PET-OMat-S (machine-learned potential) predicts that Sc6Al2O in Fm-3m, cubic (remark: without LO-TO splitting) has a highest Γ-point phonon frequency of 405 cm^-1.
HSE06 hybrid DFT gives Ta2WFe in P4/mmm, tetragonal (FM) a computed Eg of 0.00 eV.
HSE06 hybrid DFT predicts that Zn3Al2S5Se in R3 (+2% biaxial strain in the (0001) plane) has a lattice parameter along the a axis of 6.807 Å, a unit-cell parameter c of 18.21 Å, a density ρ of 3.337 g/cc, a mean nearest-neighbour distance of 2.307 Å, a shortest Se nearest-neighbour distance of 2.396 Å and a longest Se–X distance (X = first-shell neighbor) of 2.396 Å.
HISS gives In4AlPSb4 in R3m (remark: doubtful) a computed min. direct gap of 0.272 eV.